Simulation summary

r2SCAN+rVV10 predicts that a freestanding HfO$_2$ membrane with (-101) faces and 8 cation layers, derived from the monoclinic P21/c polymorph (in-plane lattice: relaxed, reference area: as cut, surfaces: bare) (remark: not checked against measurements) has a mean effective coordination number CN_eff for cation plane 1 from the top surface and its counterpart from the bottom surface of 5.1, a mean effective coordination number CN_eff for cation plane 2 from the top surface and its counterpart from the bottom surface of 6.9, a mean effective coordination number CN_eff for cation plane 3 from the top surface and its counterpart from the bottom surface of 6.7 and a mean effective coordination number CN_eff for cation plane 4 from the top surface and its counterpart from the bottom surface of 6.8.
r2SCAN+rVV10 predicts that a free-standing (100) film of 6 cation layers cut from non-polar orthorhombic (Pbcn) Hf0.5Zr0.5O2 (indexed on a 4.9 × 5.7 × 5.2 Å cell, Hf and Zr in alternate planes, at -3% biaxial strain, bare) (remark: not checked against measurements; the film left that phase as it relaxed, and what it became depends on the search) has a mean effective coordination number CN_eff for cation plane 1 from the top surface and its counterpart from the bottom surface of 5.0, a mean effective coordination number CN_eff for cation plane 2 from the top surface and its counterpart from the bottom surface of 6.5 and a mean effective coordination number CN_eff for cation plane 3 from the top surface and its counterpart from the bottom surface of 6.6.